DFT results

When Sn-site As (As_Sn) in GeSi3C3Sn (Pm, no. 6) (1 of 4 replaced) is calculated with vdW-DF-C09 (remark: doubtful: it includes the strain energy of another functional's geometry), the substitutional energy is 0.93 eV.
When Cu-site Co (Co_Cu) in CuAl7 (P4/mmm, no. 123) (1 of 4 replaced) is calculated with r2SCAN+rVV10 (remark: doubtful), the substitutional energy is -0.42 eV.
When N-site S (S_N) (next to 1 In, 2 Sc and 3 Y) in Y3Sc3In2N8 (P2/m, no. 10) (1 of 16 replaced) is calculated with r2SCAN meta-GGA (remark: doubtful), the substitutional energy is 0.80 eV.
We ran HSE06 hybrid DFT on Na substituting for Zr in CrB-type ZrAl (Cmcm) (1 in 12) and found that its substitutional energy is 2.72 eV.
When Pb-site Sb (Sb_Pb) (site 3 of 4) in ordered PbSe0.25Te0.75 (Pm, no. 6) (1 of 16 replaced) is calculated with DFT-LDA, the substitutional energy is 1.13 eV.
When N-site S (S_N) (site 2 of 2) in magnesium cyanamide (Pnma, no. 62) (1 of 16 replaced) is calculated with r2SCAN+rVV10, the substitutional energy is 3.29 eV.
We ran r2SCAN+SOC on Al-site Ga (Ga_Al) in Ti2Pd9Al (P4/mmm, no. 123) (1 of 4 replaced) (remark: doubtful: it includes the strain energy of another functional's geometry) and found that its substitutional energy is 0.56 eV.
We ran SevenNet-l3i5 (machine-learned potential) on P-site In (In_P) (site 2 of 5) in beryllium diphosphide (C2/c, no. 15) (1 of 32 replaced) and found that its substitutional energy is 1.39 eV.
We ran PET-OMat-S (machine-learned potential) on Cu-site Au (Au_Cu) in Mg6Pd2Cu (P-3m1, no. 164) (1 of 4 replaced) and found that its substitutional energy is -1.09 eV.
When Ge-site Sb (Sb_Ge) (site 3 of 5) in ordered Sn0.375Ge0.3125Si0.3125 (P3m1, no. 156) (1 of 15 replaced) is calculated with r2SCAN+D3(BJ)-ATM, the substitutional energy is 0.65 eV.
We ran PET-OMat-S (machine-learned potential) on Ni-site Pd (Pd_Ni) (site 1 of 4) in NbNi9Si2 (P4/mmm, no. 123) (1 of 36 replaced) and found that its substitutional energy is 0.36 eV.
We ran MACE-MPA-0 (machine-learned potential) on Hf-site Zr (Zr_Hf) in ScHfTe4 (P2/m, no. 10) (1 of 4 replaced) (remark: doubtful: it includes the strain energy of another functional's geometry) and found that its substitutional energy is -0.08 eV.